Computed values

At the HSE06 level, an O vacancy near the SiO₂/Si₀.₇₅Ge₀.₂₅(110) interface, with Si₀.₇₅Ge₀.₂₅ strained to Si (2.4 Å from interface 1 in a-SiO₂, coordinated by 2 Si) (remark: one site in one model; one charge is only metastable; not converged with the cell's size; this method missed its lab check) shows a +2/0 trap level above the Si₀.₇₅Ge₀.₂₅ valence band edge of -1.22 eV, an E_C − E_t (+2/0, Si₀.₇₅Ge₀.₂₅) of 2.11 eV, a (+2/0) charge transition level above the a-SiO₂ VBM of 2.60 eV and a thermodynamic transition level (+2/0), energy below the conduction band minimum of amorphous SiO₂ of 4.88 eV. According to HISS, H_i near the HfO₂/SiO₂/Si₀.₇₅Ge₀.₂₅(001) interface (Si₀.₇₅Ge₀.₂₅ strained to Si) (a-SiO₂ region, 1.3 Å from interface 1 (top face of Si₀.₇₅Ge₀.₂₅(001) facing SiO₂), 1×Si at q = +1, 1×Si at q = -1) (remark: one site in one model; its rebonding leaves an atom further out short of a bond; not converged with the cell's size; the same calculation in HSE06 missed its lab check) has a +1/-1 trap level above the Si₀.₇₅Ge₀.₂₅ valence band edge of 0.09 eV. According to HISS, N on Si's site near the interface of pseudomorphic Si0.75Ge0.25 on Si(001) (located in Si, interface 1 at a distance of 7.2 Å) (remark: one site in one model; the same calculation in HSE06 missed its lab check) has a +1/0 trap level above the Si₀.₇₅Ge₀.₂₅ valence band edge of 0.22 eV and a 0/-1 trap level above the Si₀.₇₅Ge₀.₂₅ valence band edge of 0.92 eV.